First-principles data

Q: What does r²SCAN+rVV10 give for AsSe2 (P2_1)?
A: The magnetic moment is 0.0 μB per atom.

Task: estimate the r²SCAN+rVV10 result for NaSn3Se4 (I4/mmm).
Answer: magnetic moment 0.0 μB per atom

Task: estimate the r²SCAN+U result for Li3Ti2V3O10 (P1).
Answer: magnetic moment 0.0 μB per atom

Q: What does DFT-r2SCAN give for Sc2Zr3C4 (C2/m) (remark: the magnetic order is undecided)?
A: The magnetic moment is 0.1 μB per atom.

Q: What does DFT-HSE06 give for Y2GaTe (R-3m)?
A: The magnetic moment is 0.0 μB per atom.

Q: What does DFT-r2SCAN give for Sc2Te3 (R-3c)?
A: The magnetic moment is 0.0 μB per atom.

Task: estimate the r²SCAN+U result for MnZr2O6 (C2/m).
Answer: magnetic moment 0.3 μB per atom

Q: What does DFT-r2SCAN give for ThB2C (R-3m)?
A: The magnetic moment is 0.0 μB per atom.

Task: estimate the r²SCAN+U result for MnGa2O4 (Imma).
Answer: magnetic moment 0.0 μB per atom

Task: estimate the r²SCAN+U result for BaCuInF7 (P2_1/c) (remark: the magnetic order is undecided).
Answer: magnetic moment 0.1 μB per atom

Task: estimate the DFT-r2SCAN result for YZnPO (R-3m).
Answer: magnetic moment 0.0 μB per atom

Task: estimate the HSE06+D3 result for kesterite Cu2ZnSiS4 (I-4).
Answer: magnetic moment 0.0 μB per atom